Simulation summary

Q: What does HSE give for a Si dangling bond (backed by two C and one N) with added NH2 near the interface of nitrided SiO2 on 4H-SiC(11-20) (0.7 Å into the 4H-SiC from interface 1) (remark: one site in one model; the site was built around H, so may be tight; a lower structure may be missing; its depth differs with its charge; not checked against measurements)?
A: The passivation reaction energy (negative if exothermic) exchanging atoms with N2 molecules and H2 molecules (Fermi level at mid-gap of 4H-SiC) is -2.99 eV and the reaction energy for defect + NH3 → passivated defect + 1/2 H2 (negative if exothermic), Fermi level at midgap of 4H-SiC is -1.87 eV.

Task: estimate the HISS result for an O vacancy with extra NH, near the a-HfO2/a-SiO2 interface (d_int = 5.5 Å (in a-SiO2, from interface #1)) (remark: one site in one model; not checked against measurements).
Answer: ΔE_pass vs. gas-phase N2 and H2 molecules, negative if exothermic, EF at the mid-gap of a-HfO2 -1.44 eV and passivation energy by reaction with NH3 and release of H2, negative if exothermic, Fermi level at midgap of amorphous HfO2 -0.21 eV

Task: estimate the r²SCAN result for an O vacancy with extra NH, near the a-La2O3/a-SiO2 interface (d_int = 1.8 Å (in a-La2O3, from interface #1)) (remark: one site in one model; the defect moves or rebonds away from this site; a lower structure may be missing; not checked against measurements).
Answer: ΔE_pass vs. gas-phase N2 and H2 molecules, negative if exothermic, EF at the mid-gap of a-La2O3 0.35 eV and passivation energy by reaction with NH3 and release of H2, negative if exothermic, Fermi level at midgap of amorphous La2O3 1.34 eV

Q: What does HSE give for an O vacancy with extra NH, near the a-HfO2/a-InGaZn4O7 interface (d_int = 0.2 Å (in a-HfO2, from interface #1)) (remark: one site in one model; the defect moves or rebonds away from this site; a lower structure may be missing; the passivant doesn't stay bonded at the defect; includes a wider rearrangement of the stack; not checked against measurements)?
A: The ΔE_pass vs. gas-phase N2 and H2 molecules, negative if exothermic, EF at the mid-gap of a-InGaZn4O7 is 1.46 eV.

Task: estimate the r²SCAN result for a Ga dangling bond (backed by two As and one O) with added NH2 near the interface of Al2O3 on cation-terminated In0.5Ga0.5As(001) (0.4 Å deep in In0.5Ga0.5As, from interface 1 at its cation-terminated top (001) face bordering Al2O3) (remark: one site in one model; the site was built around H, so may be tight; a lower structure may be missing; not checked against measurements).
Answer: E_pass with N2 and H2 molecules, EF at midgap of In0.5Ga0.5As, negative means exothermic -1.44 eV and passivation reaction energy (negative if exothermic) from NH3, releasing 1/2 H2, Fermi level at mid-gap of In0.5Ga0.5As -0.45 eV